Calculated properties

PBEsol+DMFT run on LaPd4Sn6, slab cut parallel to the (001) plane, about 10 Å thick (on the ordered crystal's own axes), with Pb for the outermost Sn finished: largest lasting magnetic moment of any d shell in the paramagnetic regime = 0.000 μB, largest instantaneous d-shell magnetic moment = 0.702 μB, mass enhancement factor = 1.007
PBEsol+DMFT run on TiCo2P2 (I4/mmm) finished: largest lasting magnetic moment of any d shell in the paramagnetic regime = 0.245 μB, largest instantaneous d-shell magnetic moment = 1.640 μB, mass enhancement factor = 1.409
PBEsol+DMFT run on TbRh2Ge2 (100) surface (I4/mmm), 6.1 Å film finished: largest lasting magnetic moment of any d shell in the paramagnetic regime = 0.062 μB, largest instantaneous d-shell magnetic moment = 1.193 μB, mass enhancement factor = 1.056
PBEsol+DMFT run on FeSi (Pm-3m), Mn substituting for Fe, 1 in 16 finished: largest lasting magnetic moment of any d shell in the paramagnetic regime = 0.070 μB, largest instantaneous d-shell magnetic moment = 1.676 μB
PBEsol+DMFT run on RuIn2 (P4/mmm) finished: largest lasting magnetic moment of any d shell in the paramagnetic regime = 0.089 μB, largest instantaneous d-shell magnetic moment = 1.455 μB, mass enhancement factor = 1.137
PBEsol+DMFT run on Ti4CrCN4 (C2/m) (remark: not the ground state) finished: largest lasting magnetic moment of any d shell in the paramagnetic regime = 1.550 μB, largest instantaneous d-shell magnetic moment = 2.259 μB
PBEsol+DMFT run on NiCuTe (110) surface (F-43m), 6.1 Å film finished: largest lasting magnetic moment of any d shell in the paramagnetic regime = 0.178 μB, largest instantaneous d-shell magnetic moment = 0.948 μB, mass enhancement factor = 1.407
PBEsol+DMFT run on WMoS2Te2 (P2/m) finished: largest lasting magnetic moment of any d shell in the paramagnetic regime = 0.000 μB, largest instantaneous d-shell magnetic moment = 1.751 μB
PBEsol+DMFT run on niobium (Nb) (Cccm) finished: largest lasting magnetic moment of any d shell in the paramagnetic regime = 0.099 μB, largest instantaneous d-shell magnetic moment = 1.743 μB, mass enhancement factor = 1.112
PBEsol+DMFT run on Fe4IrAl5 (P4/mmm), (110) surface, 4.1 Å film finished: largest lasting magnetic moment of any d shell in the paramagnetic regime = 1.775 μB, largest instantaneous d-shell magnetic moment = 2.272 μB, mass enhancement factor = 3.829
PBEsol+DMFT run on HfMnIr2 (Fm-3m) finished: largest lasting magnetic moment of any d shell in the paramagnetic regime = 4.017 μB, largest instantaneous d-shell magnetic moment = 4.110 μB
PBEsol+DMFT run on Ni2SiO4 (Fd-3m), Be substituting for Ni, 25% Be finished: largest lasting magnetic moment of any d shell in the paramagnetic regime = 1.876 μB, largest instantaneous d-shell magnetic moment = 1.908 μB
PBEsol+DMFT run on TiSi3C4 (Amm2) finished: largest lasting magnetic moment of any d shell in the paramagnetic regime = 0.032 μB, largest instantaneous d-shell magnetic moment = 1.437 μB
PBEsol+DMFT run on Nb6SnSe8 (P-3) finished: largest lasting magnetic moment of any d shell in the paramagnetic regime = 0.051 μB, largest instantaneous d-shell magnetic moment = 1.664 μB
PBEsol+DMFT run on Fe3Ir (P4/mmm), Pt substituting for Ir, 1 in 8 finished: largest lasting magnetic moment of any d shell in the paramagnetic regime = 2.427 μB, largest instantaneous d-shell magnetic moment = 2.696 μB
PBEsol+DMFT run on antiperovskite Fe3ZnC finished: largest lasting magnetic moment of any d shell in the paramagnetic regime = 1.217 μB, largest instantaneous d-shell magnetic moment = 2.049 μB